Computed values

Task: estimate the SG4 result for trigonal HgZrF6 (No. 163) (remark: doubtful: it relaxed to a cell whose proportions differ from the given one's by over 8%).
Answer: m_h* (harmonic average over directions) 1.748 m₀

Q: What does GGA-PBEsol give for rhombohedral NiCo2HfO6 (No. 146) (+0.8% biaxial strain in the (0001) plane) (remark: doubtful)?
A: The m_h* (harmonic average over directions) is 3.419 m₀.

Q: What does r²SCAN give for trigonal RbLiMoO4 (No. 159) (remark: doubtful)?
A: The m_h* (harmonic average over directions) is 3.716 m₀.

Q: What does SCAN give for tetragonal PbGe4SiN8 (No. 82) (remark: doubtful)?
A: The m_h* (harmonic average over directions) is 1.435 m₀.